Relaxed structures from a DFT study of Al on Si's site next to Pt on Si's site in Si (Fd-3m)

They can include metastable forms and reference structures, such as a clean host or a free molecule. Learned potentials proposed many of the starting structures, and made any amorphous part.

A periodic cell (AlPtSi214, charge -1), relaxed in HSE06:
216
Lattice="16.3327 0 0 0 0 16.3327 0 -16.3327 0" pbc="T T T"
Si 0.678 -15.662 0.682
Si 6.127 -15.659 0.684
Si 11.581 -15.657 0.665
Si 3.4 -12.938 0.676
Si 8.842 -12.938 0.661
Si 14.296 -12.941 0.667
Si 0.682 -10.226 0.663
Si 6.124 -10.216 0.672
Si 11.565 -10.217 0.672
Si 3.402 -7.493 0.68
Si 8.846 -7.491 0.68
Si 14.286 -7.502 0.684
Si 0.674 -4.808 0.725
Si 6.125 -4.767 0.684
Si 11.566 -4.769 0.688
Si 3.406 -2.053 0.695
Si 8.844 -2.044 0.69
Si 14.277 -2.05 0.697
Si 4.765 -14.293 2.038
Si 10.209 -14.294 2.023
Si 15.651 -14.297 2.04
Si 2.042 -11.574 2.035
Si 7.491 -11.573 2.031
Si 12.931 -11.575 2.027
Si 4.768 -8.852 2.036
Si 15.654 -8.858 2.03
Si 10.211 -8.85 2.039
Si 7.487 -6.126 2.044
Si 12.932 -6.127 2.046
Si 2.042 -0.685 2.046
Si 7.49 -0.681 2.047
Si 2.047 -6.145 2.062
Si 4.771 -3.405 2.054
Si 10.208 -3.404 2.05
Si 15.649 -3.408 2.053
Si 12.92 -0.684 2.051
Si 3.404 -15.651 3.402
Si 8.854 -15.651 3.4
Si 14.286 -15.652 3.404
Si 0.678 -12.93 3.397
Si 6.13 -12.93 3.394
Si 11.562 -12.931 3.387
Si 3.402 -10.207 3.395
Si 8.846 -10.208 3.398
Si 14.286 -10.204 3.387
Si 0.675 -7.488 3.4
Si 6.123 -7.485 3.403
Si 11.568 -7.485 3.404
Si 3.402 -4.764 3.411
Si 8.846 -4.763 3.409
Si 14.287 -4.761 3.415
Si 0.678 -2.041 3.409
Si 6.135 -2.041 3.408
Si 11.564 -2.041 3.419
Si 15.649 -11.553 4.742
Si 2.047 -8.826 4.743
Si 2.039 -14.29 4.761
Si 7.489 -14.288 4.76
Si 12.917 -14.287 4.754
Si 4.77 -11.567 4.752
Si 10.209 -11.567 4.757
Si 7.487 -8.844 4.762
Si 12.932 -8.842 4.761
Si 4.768 -6.119 4.77
Si 10.212 -6.12 4.769
Si 15.656 -6.118 4.77
Si 2.043 -3.398 4.771
Si 7.492 -3.398 4.775
Si 12.935 -3.392 4.782
Si 4.774 -0.677 4.758
Si 10.204 -0.674 4.776
Si 15.651 -0.676 4.768
Si 11.573 -15.651 6.133
Si 0.676 -15.643 6.127
Si 6.123 -15.644 6.126
Si 3.405 -12.92 6.11
Si 8.848 -12.927 6.121
Si 14.278 -12.906 6.091
Si 0.674 -10.164 6.081
Si 6.125 -10.204 6.121
Si 11.567 -10.201 6.12
Si 3.402 -7.477 6.125
Si 8.846 -7.479 6.125
Si 14.287 -7.473 6.127
Si 6.125 -4.755 6.134
Si 11.568 -4.754 6.135
Si 0.677 -4.749 6.14
Si 3.414 -2.03 6.116
Si 8.844 -2.034 6.143
Si 14.299 -2.028 6.147
Si 15.628 -14.253 7.446
Si 2.053 -11.495 7.411
Si 4.754 -14.282 7.487
Si 10.205 -14.288 7.487
Si 7.487 -11.565 7.482
Si 12.923 -11.563 7.479
Si 4.771 -8.834 7.483
Si 10.209 -8.838 7.484
Si 15.65 -8.836 7.48
Si 2.043 -6.117 7.49
Si 7.492 -6.113 7.49
Si 12.935 -6.106 7.496
Si 4.757 -3.396 7.492
Si 10.22 -3.385 7.503
Si 15.674 -3.369 7.519
Si 2.056 -0.676 7.473
Si 7.47 -0.675 7.501
Si 12.954 -0.648 7.507
Si 0.654 -12.81 8.713
Si 14.314 -15.594 8.85
Si 6.123 -12.924 8.842
Si 11.553 -12.914 8.847
Si 3.406 -10.194 8.835
Si 8.845 -10.199 8.844
Si 14.278 -10.192 8.839
Si 0.678 -7.479 8.847
Si 6.135 -7.48 8.847
Si 11.564 -7.47 8.848
Si 8.844 -15.65 8.853
Si 3.355 -15.614 8.851
Si 3.413 -4.772 8.859
Si 8.844 -4.745 8.855
Si 14.299 -4.741 8.86
Si 0.743 -2.02 8.868
Si 6.088 -2.02 8.868
Si 11.595 -2.026 8.862
Si 1.931 -14.141 10.078
Si 7.473 -14.293 10.209
Si 12.921 -14.272 10.185
Si 4.766 -11.559 10.199
Si 10.195 -11.562 10.206
Si 15.648 -11.551 10.183
Si 2.042 -8.842 10.204
Si 7.49 -8.841 10.207
Si 12.92 -8.838 10.205
Si 4.774 -6.13 10.211
Si 10.204 -6.112 10.214
Si 15.651 -6.12 10.213
Si 2.056 -3.415 10.212
Si 7.47 -3.388 10.213
Si 12.954 -3.381 10.241
Si 4.702 -0.66 10.228
Si 10.213 -0.675 10.213
Al 15.763 -0.548 10.341
Si 14.34 -12.972 11.541
Si 3.371 -12.926 11.519
Si 6.1 -15.652 11.569
Si 11.588 -15.654 11.567
Pt 1.014 -15.577 11.644
Si 8.842 -12.935 11.567
Si 0.678 -10.206 11.559
Si 6.127 -10.205 11.562
Si 11.581 -10.224 11.565
Si 3.404 -7.486 11.57
Si 8.854 -7.488 11.57
Si 14.286 -7.485 11.569
Si 0.675 -4.761 11.578
Si 6.122 -4.762 11.577
Si 11.573 -4.756 11.57
Si 3.354 -2.035 11.607
Si 8.844 -2.036 11.571
Si 14.314 -2.038 11.627
Si 15.752 -14.386 12.837
Si 4.702 -14.312 12.909
Si 10.213 -14.3 12.921
Si 2.045 -11.571 12.913
Si 7.469 -11.584 12.925
Si 12.963 -11.6 12.911
Si 4.765 -8.85 12.928
Si 10.209 -8.866 12.927
Si 15.651 -8.849 12.924
Si 2.039 -6.127 12.931
Si 7.488 -6.128 12.933
Si 12.917 -6.135 12.935
Si 4.753 -3.4 12.938
Si 10.204 -3.401 12.933
Si 7.473 -0.679 12.928
Si 12.92 -0.704 12.949
Si 15.627 -3.443 12.968
Si 1.93 -0.808 13.082
Si 3.371 -15.701 14.296
Si 8.842 -15.654 14.286
Si 14.338 -15.68 14.251
Si 0.7 -12.969 14.252
Si 6.087 -12.952 14.269
Si 11.587 -12.945 14.276
Si 3.4 -10.213 14.283
Si 8.842 -10.227 14.283
Si 14.296 -10.222 14.28
Si 0.678 -7.491 14.291
Si 6.13 -7.495 14.29
Si 11.562 -7.501 14.29
Si 3.404 -4.778 14.301
Si 8.848 -4.767 14.294
Si 14.278 -4.798 14.315
Si 6.123 -2.046 14.296
Si 11.552 -2.041 14.308
Si 0.653 -2.175 14.411
Si 7.469 -14.296 15.637
Si 12.962 -14.31 15.622
Si 4.757 -11.576 15.645
Si 10.216 -11.584 15.637
Si 15.66 -11.598 15.623
Si 2.042 -8.853 15.647
Si 7.491 -8.857 15.648
Si 12.931 -8.861 15.646
Si 2.045 -14.308 15.651
Si 4.77 -6.136 15.654
Si 10.209 -6.131 15.654
Si 15.649 -6.146 15.668
Si 2.053 -3.477 15.726
Si 7.487 -3.406 15.656
Si 12.923 -3.409 15.658
Si 4.766 -0.689 15.662
Si 10.195 -0.683 15.659
Si 15.648 -0.705 15.67

A periodic cell (AlPtSi214, charge +1), relaxed in HSE06:
216
Lattice="16.3327 0 0 0 0 16.3327 0 -16.3327 0" pbc="T T T"
Si 11.601 -4.853 0.648
Si 8.757 -2.009 0.648
Si 0.676 -15.654 0.681
Si 11.562 -15.662 0.687
Si 6.102 -15.63 0.676
Si 3.395 -12.926 0.679
Si 8.846 -12.932 0.68
Si 14.29 -12.935 0.681
Si 0.685 -10.216 0.679
Si 6.125 -10.211 0.682
Si 11.574 -10.215 0.675
Si 3.4 -7.485 0.682
Si 8.878 -7.486 0.673
Si 14.314 -7.509 0.676
Si 0.678 -4.764 0.68
Si 6.124 -4.733 0.673
Si 3.395 -2.036 0.675
Si 14.281 -2.048 0.687
Si 4.751 -14.279 2.042
Si 10.208 -14.291 2.041
Si 15.654 -14.289 2.043
Si 2.044 -11.566 2.042
Si 7.485 -11.574 2.041
Si 12.93 -11.573 2.042
Si 10.209 -8.862 2.041
Si 15.664 -8.859 2.042
Si 4.763 -8.847 2.034
Si 2.037 -6.126 2.041
Si 7.472 -6.139 2.027
Si 12.965 -6.147 2.033
Si 4.749 -3.402 2.041
Al 10.222 -3.388 2.027
Si 15.653 -3.403 2.041
Si 2.038 -0.68 2.042
Si 7.464 -0.646 2.033
Si 12.926 -0.684 2.052
Si 3.403 -15.655 3.398
Si 14.293 -15.65 3.405
Si 8.847 -15.647 3.403
Si 0.683 -12.928 3.403
Si 6.122 -12.929 3.404
Si 11.57 -12.932 3.403
Si 3.405 -10.205 3.407
Si 8.847 -10.216 3.403
Si 14.289 -10.207 3.398
Si 0.681 -7.489 3.404
Si 6.124 -7.486 3.42
Si 11.576 -7.486 3.371
Si 3.395 -4.764 3.403
Pt 8.806 -4.804 3.443
Si 14.296 -4.764 3.403
Si 0.678 -2.041 3.403
Si 6.124 -2.034 3.371
Si 11.601 -2.009 3.492
Si 2.044 -14.292 4.767
Si 7.487 -14.288 4.763
Si 12.932 -14.289 4.766
Si 4.764 -11.569 4.765
Si 10.208 -11.574 4.764
Si 15.651 -11.567 4.767
Si 7.486 -8.858 4.763
Si 2.042 -8.847 4.765
Si 12.927 -8.846 4.773
Si 4.753 -6.124 4.763
Si 10.223 -6.139 4.778
Si 15.655 -6.124 4.763
Si 2.037 -3.402 4.764
Si 7.472 -3.388 4.778
Si 12.965 -3.394 4.785
Si 4.764 -0.683 4.773
Si 15.654 -0.679 4.766
Si 10.217 -0.646 4.785
Si 0.682 -15.651 6.126
Si 6.127 -15.651 6.122
Si 11.573 -15.63 6.147
Si 3.403 -12.93 6.125
Si 8.846 -12.929 6.127
Si 14.292 -12.929 6.126
Si 0.681 -10.208 6.125
Si 6.121 -10.21 6.128
Si 11.567 -10.211 6.124
Si 3.4 -7.489 6.128
Si 8.829 -7.486 6.125
Si 14.293 -7.483 6.122
Si 0.681 -4.765 6.127
Si 6.124 -4.781 6.125
Si 11.576 -4.733 6.125
Si 3.4 -2.044 6.124
Si 8.878 -2.034 6.125
Si 14.314 -2.037 6.147
Si 4.763 -14.291 7.487
Si 10.207 -14.279 7.498
Si 15.652 -14.291 7.488
Si 2.041 -11.57 7.487
Si 7.485 -11.569 7.486
Si 12.931 -11.57 7.488
Si 4.763 -8.848 7.487
Si 10.215 -8.847 7.486
Si 15.652 -8.848 7.487
Si 2.042 -6.126 7.486
Si 7.486 -6.124 7.497
Si 12.927 -6.134 7.485
Si 4.763 -3.395 7.486
Si 10.209 -3.402 7.5
Si 15.664 -3.404 7.498
Si 2.041 -0.679 7.488
Si 7.476 -0.683 7.485
Si 12.932 -0.679 7.489
Si 3.402 -15.652 8.847
Si 8.851 -15.655 8.846
Si 0.68 -12.931 8.848
Si 6.124 -12.93 8.846
Si 3.402 -10.209 8.848
Si 8.842 -10.205 8.844
Si 14.292 -10.208 8.847
Si 0.681 -7.486 8.846
Si 6.121 -7.489 8.849
Si 11.567 -7.485 8.85
Si 3.405 -4.768 8.844
Si 14.289 -4.759 8.846
Si 6.125 -2.044 8.85
Si 14.292 -15.651 8.851
Si 11.57 -12.926 8.854
Si 8.847 -4.764 8.855
Si 0.685 -2.041 8.854
Si 11.574 -2.036 8.854
Si 2.04 -14.292 10.209
Si 7.483 -14.292 10.206
Si 12.93 -14.292 10.212
Si 4.762 -11.57 10.209
Si 10.207 -11.566 10.205
Si 15.652 -11.57 10.209
Si 2.041 -8.848 10.209
Si 7.485 -8.847 10.208
Si 12.931 -8.85 10.209
Si 4.764 -6.126 10.208
Si 10.208 -6.126 10.212
Si 15.651 -6.128 10.206
Si 2.044 -3.403 10.205
Si 7.485 -3.402 10.212
Si 12.93 -3.403 10.212
Si 4.761 -0.679 10.209
Si 10.207 -0.68 10.212
Si 15.651 -0.681 10.212
Si 0.679 -15.652 11.571
Si 6.123 -15.651 11.568
Si 11.569 -15.654 11.573
Si 3.401 -12.931 11.569
Si 8.846 -12.928 11.566
Si 14.291 -12.932 11.571
Si 0.68 -10.209 11.569
Si 6.124 -10.208 11.568
Si 11.57 -10.216 11.565
Si 3.403 -7.486 11.568
Si 8.846 -7.489 11.568
Si 14.292 -7.487 11.568
Si 0.683 -4.764 11.566
Si 6.122 -4.765 11.568
Si 11.57 -4.764 11.571
Si 3.395 -2.041 11.565
Si 8.846 -2.041 11.571
Si 14.29 -2.042 11.573
Si 4.762 -14.291 12.93
Si 10.206 -14.289 12.928
Si 15.65 -14.294 12.932
Si 2.04 -11.57 12.93
Si 7.483 -11.567 12.931
Si 12.93 -11.573 12.931
Si 10.207 -8.859 12.918
Si 4.763 -8.848 12.93
Si 15.652 -8.849 12.93
Si 2.044 -6.128 12.931
Si 7.487 -6.124 12.927
Si 12.932 -6.127 12.928
Si 4.751 -3.404 12.918
Si 10.208 -3.403 12.929
Si 15.654 -3.404 12.928
Si 2.037 -0.681 12.931
Si 7.484 -0.679 12.928
Si 12.925 -0.686 12.938
Si 3.398 -15.651 14.29
Si 8.844 -15.65 14.289
Si 14.288 -15.655 14.294
Si 0.679 -12.932 14.291
Si 6.123 -12.929 14.29
Si 11.569 -12.935 14.292
Si 3.402 -10.208 14.29
Si 8.851 -10.207 14.293
Si 14.292 -10.212 14.29
Si 0.682 -7.487 14.29
Si 6.127 -7.483 14.289
Si 11.573 -7.509 14.268
Si 3.403 -4.759 14.293
Si 8.847 -4.764 14.286
Si 14.293 -4.767 14.289
Si 0.676 -2.042 14.292
Si 6.102 -2.037 14.268
Si 11.562 -2.048 14.301
Si 10.217 -6.147 15.617
Si 7.464 -3.394 15.617
Si 4.76 -0.679 15.65
Si 2.037 -14.292 15.652
Si 7.484 -14.289 15.65
Si 12.925 -14.299 15.657
Si 4.761 -11.57 15.651
Si 10.207 -11.573 15.652
Si 15.651 -11.573 15.652
Si 12.932 -8.851 15.65
Si 2.041 -8.85 15.651
Si 7.476 -8.846 15.655
Si 4.764 -6.134 15.655
Si 15.654 -6.127 15.65
Si 2.038 -3.403 15.652
Si 12.926 -3.414 15.656
Si 10.197 -0.684 15.656
Si 15.644 -0.686 15.657

A periodic cell (AlPtSi214, charge +1), relaxed in HSE06:
216
Lattice="16.3327 0 0 0 0 16.3327 0 -16.3327 0" pbc="T T T"
Si 0.681 -15.652 0.688
Si 11.572 -15.657 0.679
Si 6.122 -15.648 0.677
Si 3.407 -12.927 0.682
Si 8.847 -12.93 0.68
Si 14.293 -12.931 0.683
Si 0.686 -10.211 0.677
Si 6.126 -10.207 0.681
Si 11.569 -10.208 0.68
Si 3.403 -7.486 0.68
Si 8.848 -7.486 0.681
Si 14.29 -7.49 0.688
Si 0.676 -4.762 0.679
Si 6.125 -4.764 0.68
Si 11.568 -4.765 0.685
Si 3.402 -2.04 0.683
Si 8.843 -2.043 0.688
Si 14.286 -2.047 0.688
Si 4.764 -14.29 2.041
Si 10.209 -14.288 2.039
Si 15.652 -14.291 2.046
Si 2.043 -11.569 2.041
Si 7.487 -11.568 2.042
Si 12.929 -11.567 2.042
Si 4.765 -8.846 2.042
Si 10.209 -8.846 2.043
Si 15.653 -8.85 2.038
Si 2.045 -6.124 2.039
Si 7.488 -6.124 2.043
Si 12.931 -6.124 2.045
Si 4.767 -3.404 2.042
Si 10.209 -3.402 2.045
Si 15.653 -3.403 2.045
Si 2.043 -0.681 2.046
Si 7.483 -0.68 2.038
Si 12.93 -0.68 2.045
Si 3.406 -15.651 3.401
Si 8.845 -15.652 3.4
Si 14.291 -15.652 3.404
Si 0.682 -12.927 3.401
Si 6.125 -12.93 3.402
Si 11.568 -12.929 3.401
Si 3.403 -10.208 3.402
Si 8.848 -10.207 3.403
Si 14.291 -10.2 3.398
Si 0.681 -7.488 3.4
Si 6.126 -7.486 3.403
Si 11.569 -7.484 3.404
Si 3.404 -4.765 3.401
Si 8.849 -4.764 3.404
Si 14.292 -4.763 3.407
Si 0.682 -2.042 3.404
Si 6.133 -2.043 3.398
Si 11.571 -2.042 3.407
Si 2.041 -14.292 4.76
Si 7.484 -14.288 4.764
Si 12.928 -14.289 4.761
Si 4.765 -11.568 4.763
Si 10.208 -11.567 4.763
Si 15.654 -11.557 4.751
Si 2.045 -8.849 4.764
Si 7.488 -8.846 4.764
Si 12.931 -8.843 4.764
Si 4.766 -6.125 4.763
Si 10.211 -6.122 4.766
Si 15.654 -6.127 4.762
Si 2.044 -3.405 4.761
Si 7.49 -3.402 4.764
Si 12.935 -3.398 4.771
Si 4.776 -0.68 4.751
Si 10.207 -0.679 4.762
Si 15.652 -0.681 4.763
Si 0.681 -15.652 6.119
Si 6.124 -15.657 6.127
Si 11.567 -15.649 6.122
Si 3.401 -12.933 6.123
Si 8.846 -12.929 6.123
Si 14.287 -12.907 6.102
Si 0.676 -10.209 6.126
Si 6.125 -10.208 6.124
Si 11.568 -10.204 6.123
Si 3.404 -7.487 6.123
Si 8.849 -7.484 6.124
Si 14.292 -7.481 6.126
Si 0.684 -4.766 6.122
Si 6.13 -4.765 6.123
Si 11.572 -4.761 6.127
Si 3.426 -2.046 6.102
Si 8.852 -2.041 6.126
Si 14.298 -2.035 6.135
Si 4.764 -14.282 7.488
Si 10.206 -14.289 7.484
Si 15.644 -14.269 7.451
Si 2.051 -11.57 7.488
Si 7.487 -11.566 7.484
Si 12.928 -11.565 7.483
Si 4.767 -8.846 7.484
Si 10.209 -8.843 7.486
Si 15.653 -8.843 7.485
Si 2.044 -6.127 7.484
Si 7.49 -6.124 7.486
Si 12.935 -6.117 7.49
Si 4.768 -3.405 7.483
Si 10.216 -3.398 7.49
Si 15.663 -3.399 7.489
Si 2.064 -0.689 7.451
Si 7.49 -0.68 7.485
Si 12.934 -0.67 7.489
Si 3.404 -15.683 8.839
Si 8.849 -15.652 8.846
Si 14.259 -15.563 8.814
Si 0.65 -12.929 8.839
Si 6.128 -12.931 8.848
Si 11.547 -12.907 8.842
Si 3.402 -10.205 8.848
Si 8.843 -10.2 8.845
Si 14.286 -10.201 8.841
Si 0.682 -7.484 8.846
Si 6.133 -7.49 8.845
Si 11.571 -7.481 8.847
Si 3.426 -4.786 8.842
Si 8.852 -4.762 8.847
Si 0.77 -2.074 8.814
Si 6.132 -2.047 8.841
Si 14.298 -4.754 8.853
Si 11.58 -2.035 8.853
Si 2.056 -14.277 10.192
Si 7.491 -14.29 10.207
Si 12.896 -14.269 10.199
Si 4.765 -11.569 10.2
Si 10.196 -11.557 10.209
Si 15.652 -11.554 10.207
Si 2.043 -8.842 10.207
Si 7.483 -8.85 10.208
Si 12.93 -8.843 10.208
Si 4.776 -6.137 10.209
Si 10.207 -6.126 10.209
Si 15.652 -6.125 10.207
Si 2.064 -3.437 10.199
Si 7.49 -3.403 10.208
Si 12.934 -3.399 10.218
Si 4.778 -0.681 10.207
Si 10.208 -0.681 10.207
Al 15.638 -0.695 10.193
Si 14.284 -12.93 11.537
Si 3.404 -2.049 11.538
Si 6.133 -15.652 11.569
Si 11.564 -15.652 11.569
Pt 0.722 -15.612 11.609
Si 3.404 -12.93 11.586
Si 8.846 -12.927 11.57
Si 0.681 -10.2 11.569
Si 6.122 -10.211 11.573
Si 11.572 -10.209 11.564
Si 3.406 -7.487 11.57
Si 8.845 -7.488 11.569
Si 14.291 -7.484 11.569
Si 0.681 -4.769 11.569
Si 6.124 -4.762 11.564
Si 11.567 -4.766 11.572
Si 8.849 -2.042 11.569
Si 14.259 -2.074 11.658
Si 4.775 -14.292 12.929
Si 10.205 -14.292 12.929
Si 15.637 -14.277 12.944
Si 2.041 -11.558 12.929
Si 7.486 -11.569 12.931
Si 12.933 -11.57 12.939
Si 4.764 -8.847 12.931
Si 10.209 -8.849 12.933
Si 15.652 -8.843 12.93
Si 2.041 -6.128 12.929
Si 7.484 -6.124 12.933
Si 12.928 -6.127 12.932
Si 4.764 -3.4 12.939
Si 10.206 -3.405 12.932
Si 2.056 -0.696 12.944
Si 7.491 -0.681 12.93
Si 15.644 -3.438 12.951
Si 12.896 -0.69 12.951
Si 8.846 -15.651 14.294
Si 14.284 -15.684 14.291
Si 3.404 -15.635 14.291
Si 0.698 -12.93 14.291
Si 6.127 -12.927 14.294
Si 11.568 -12.933 14.288
Si 3.407 -10.206 14.294
Si 8.847 -10.208 14.291
Si 14.293 -10.205 14.29
Si 0.682 -7.487 14.293
Si 6.125 -7.486 14.291
Si 11.568 -7.487 14.292
Si 3.401 -4.766 14.288
Si 8.846 -4.765 14.292
Si 14.287 -4.787 14.313
Si 0.65 -2.049 14.291
Si 6.128 -2.04 14.29
Si 11.547 -2.046 14.313
Si 2.041 -14.292 15.663
Si 7.486 -14.29 15.652
Si 12.933 -14.282 15.651
Si 4.765 -11.568 15.653
Si 10.208 -11.568 15.653
Si 15.645 -11.569 15.652
Si 2.043 -8.847 15.652
Si 7.487 -8.846 15.653
Si 12.929 -8.846 15.654
Si 4.765 -6.125 15.653
Si 10.208 -6.125 15.654
Si 15.654 -6.137 15.664
Si 2.051 -3.4 15.651
Si 7.487 -3.404 15.654
Si 12.928 -3.405 15.656
Si 4.765 -0.688 15.652
Si 10.196 -0.68 15.664
Si 15.652 -0.681 15.666

A periodic cell (AlPtSi214, net moment 1 μB), relaxed in HSE06:
216
Lattice="16.3327 0 0 0 0 16.3327 0 -16.3327 0" pbc="T T T"
Si 0.68 -15.657 0.685
Si 6.126 -15.654 0.681
Si 11.576 -15.657 0.671
Si 3.404 -12.932 0.679
Si 8.845 -12.934 0.67
Si 14.295 -12.936 0.674
Si 0.684 -10.218 0.67
Si 6.126 -10.212 0.676
Si 11.567 -10.213 0.675
Si 3.403 -7.49 0.68
Si 8.847 -7.489 0.68
Si 14.288 -7.496 0.685
Si 0.675 -4.786 0.703
Si 6.125 -4.766 0.682
Si 11.568 -4.767 0.685
Si 3.404 -2.047 0.689
Si 8.844 -2.044 0.688
Si 14.283 -2.049 0.691
Si 4.765 -14.292 2.039
Si 10.21 -14.292 2.03
Si 15.652 -14.294 2.042
Si 2.043 -11.572 2.038
Si 7.49 -11.571 2.036
Si 12.93 -11.571 2.034
Si 15.654 -8.854 2.034
Si 4.767 -8.849 2.038
Si 10.21 -8.848 2.04
Si 7.488 -6.126 2.043
Si 12.932 -6.126 2.045
Si 4.769 -3.405 2.048
Si 10.209 -3.404 2.047
Si 15.652 -3.407 2.049
Si 2.043 -0.683 2.046
Si 7.487 -0.681 2.042
Si 12.926 -0.682 2.047
Si 2.047 -6.135 2.051
Si 3.405 -15.652 3.401
Si 8.85 -15.652 3.399
Si 14.289 -15.652 3.403
Si 0.68 -12.929 3.398
Si 6.128 -12.93 3.397
Si 11.565 -12.93 3.393
Si 3.403 -10.208 3.397
Si 8.847 -10.208 3.399
Si 14.288 -10.203 3.391
Si 0.678 -7.488 3.4
Si 6.125 -7.486 3.402
Si 11.569 -7.485 3.403
Si 3.404 -4.765 3.406
Si 8.848 -4.764 3.406
Si 14.289 -4.762 3.41
Si 0.68 -2.042 3.406
Si 6.134 -2.042 3.402
Si 11.567 -2.041 3.412
Si 15.651 -11.555 4.746
Si 2.04 -14.291 4.76
Si 7.487 -14.288 4.761
Si 12.923 -14.288 4.757
Si 4.768 -11.568 4.757
Si 10.209 -11.567 4.76
Si 2.047 -8.837 4.753
Si 7.488 -8.845 4.762
Si 12.932 -8.843 4.762
Si 4.768 -6.122 4.766
Si 10.212 -6.122 4.766
Si 15.655 -6.122 4.766
Si 2.044 -3.402 4.766
Si 7.492 -3.401 4.769
Si 12.935 -3.396 4.776
Si 4.776 -0.679 4.754
Si 10.205 -0.677 4.768
Si 15.652 -0.679 4.765
Si 6.124 -15.651 6.125
Si 11.57 -15.651 6.126
Si 0.679 -15.648 6.122
Si 3.403 -12.926 6.115
Si 8.848 -12.928 6.121
Si 14.283 -12.907 6.095
Si 0.675 -10.186 6.102
Si 6.125 -10.206 6.122
Si 11.568 -10.203 6.121
Si 3.404 -7.482 6.123
Si 8.848 -7.482 6.124
Si 14.289 -7.477 6.126
Si 0.68 -4.757 6.131
Si 6.128 -4.76 6.128
Si 11.57 -4.758 6.13
Si 3.42 -2.038 6.108
Si 8.848 -2.038 6.134
Si 14.298 -2.032 6.14
Si 15.635 -14.263 7.447
Si 2.051 -11.531 7.447
Si 4.76 -14.282 7.485
Si 10.206 -14.289 7.484
Si 7.487 -11.566 7.482
Si 12.926 -11.564 7.48
Si 4.769 -8.84 7.483
Si 10.209 -8.841 7.484
Si 15.652 -8.839 7.481
Si 2.044 -6.122 7.486
Si 7.492 -6.119 7.487
Si 12.935 -6.112 7.492
Si 4.763 -3.401 7.487
Si 10.218 -3.392 7.496
Si 15.669 -3.383 7.504
Si 2.059 -0.685 7.46
Si 7.48 -0.678 7.492
Si 12.943 -0.659 7.496
Si 3.383 -15.652 8.841
Si 8.847 -15.651 8.848
Si 14.285 -15.582 8.829
Si 0.653 -12.869 8.773
Si 6.126 -12.928 8.844
Si 11.551 -12.911 8.844
Si 3.404 -10.199 8.84
Si 8.844 -10.2 8.844
Si 14.283 -10.197 8.839
Si 0.68 -7.482 8.846
Si 6.134 -7.485 8.846
Si 11.568 -7.476 8.847
Si 3.42 -4.78 8.85
Si 0.754 -2.044 8.844
Si 8.848 -4.755 8.85
Si 14.298 -4.748 8.856
Si 6.111 -2.034 8.854
Si 11.587 -2.032 8.856
Si 2.007 -14.199 10.124
Si 7.483 -14.292 10.207
Si 12.909 -14.272 10.19
Si 4.766 -11.562 10.198
Si 10.196 -11.56 10.206
Si 15.651 -11.553 10.194
Si 2.043 -8.842 10.204
Si 7.487 -8.846 10.207
Si 12.926 -8.841 10.206
Si 4.776 -6.134 10.209
Si 10.205 -6.12 10.211
Si 15.652 -6.123 10.209
Si 2.059 -3.427 10.203
Si 7.48 -3.396 10.21
Si 12.943 -3.392 10.229
Si 4.742 -0.671 10.217
Si 10.211 -0.679 10.209
Al 15.699 -0.616 10.272
Si 14.311 -12.95 11.538
Si 6.118 -15.652 11.568
Si 11.577 -15.653 11.567
Pt 0.874 -15.591 11.63
Si 3.391 -12.925 11.555
Si 8.845 -12.932 11.568
Si 0.68 -10.203 11.563
Si 6.126 -10.207 11.567
Si 11.577 -10.217 11.564
Si 3.405 -7.487 11.569
Si 8.85 -7.489 11.569
Si 14.289 -7.484 11.568
Si 0.679 -4.765 11.573
Si 6.124 -4.763 11.57
Si 11.57 -4.762 11.57
Si 14.285 -2.058 11.639
Si 3.382 -2.046 11.568
Si 8.847 -2.04 11.569
Si 4.741 -14.302 12.918
Si 10.209 -14.297 12.924
Si 15.691 -14.33 12.891
Si 2.043 -11.564 12.921
Si 7.478 -11.577 12.927
Si 12.947 -11.585 12.924
Si 10.21 -8.858 12.929
Si 4.765 -8.849 12.928
Si 15.652 -8.846 12.927
Si 2.04 -6.128 12.929
Si 7.487 -6.127 12.932
Si 12.923 -6.131 12.933
Si 4.759 -3.402 12.939
Si 10.206 -3.404 12.932
Si 7.483 -0.681 12.929
Si 12.909 -0.698 12.948
Si 15.635 -3.441 12.958
Si 2.006 -0.764 13.023
Si 3.391 -15.665 14.296
Si 8.845 -15.653 14.289
Si 14.311 -15.683 14.271
Si 0.699 -12.949 14.272
Si 6.108 -12.94 14.281
Si 11.578 -12.939 14.281
Si 3.404 -10.209 14.288
Si 8.845 -10.218 14.286
Si 14.295 -10.214 14.284
Si 0.68 -7.49 14.292
Si 6.128 -7.491 14.29
Si 11.565 -7.495 14.291
Si 3.403 -4.773 14.295
Si 8.848 -4.767 14.292
Si 14.283 -4.792 14.313
Si 6.126 -2.044 14.293
Si 11.551 -2.044 14.31
Si 0.653 -2.115 14.352
Si 7.478 -14.293 15.644
Si 12.947 -14.297 15.636
Si 4.762 -11.573 15.648
Si 10.213 -11.577 15.644
Si 15.652 -11.583 15.638
Si 2.043 -8.85 15.649
Si 7.49 -8.852 15.65
Si 12.93 -8.854 15.65
Si 2.043 -14.299 15.657
Si 4.768 -6.131 15.653
Si 10.209 -6.128 15.653
Si 15.651 -6.142 15.666
Si 2.051 -3.441 15.69
Si 7.487 -3.406 15.655
Si 12.926 -3.407 15.656
Si 4.766 -0.69 15.658
Si 10.196 -0.682 15.661
Si 15.65 -0.694 15.668
